DFT results

| Formula | Case | Method | Remark | Core-level Y 3d binding-energy shift (relative to the same site in the perfect crystal) [eV] | Core-level Y 3d binding-energy shift (relative to the mean over Y's sites in the perfect crystal) [eV] |
|---|---|---|---|---|---|
| bixbyite Y2O3 | O(i)–O(i) complex, charge 0, atom: Y with 8 O at 2.22 to 2.46 Å, 2.2 Å from the defect | HSE06 ΔSCF on r2SCAN geometries | such values missed their lab check, which had only other elements | 0.14 | 0.12 |